Calculated properties

compound	symmetry	system	method	result
monoclinic ZrO2	P21/c, monoclinic	Al_Zr–N_O, charge +3, at a 3-fold site of O, C1 symmetry	RPBE at r²SCAN's lattice	minimum N-O bond distance at the defect in the 72-site cell with one k-point 1.311 Å; mean bond length d_Al–O from the defect Al to its 3 nearest O atoms (72-atom host supercell, 1×1×1 k-mesh) 1.851 Å
anatase TiO2	I41/amd, tetragonal	Al_Ti–N_O, charge +1, C1 but nearly Cs symmetry	RPBE at r²SCAN's lattice	nitrogen–oxygen bond distance in the defect center 1.346 Å; average Al–O bond length over 2 bonds to the defect Al 1.786 Å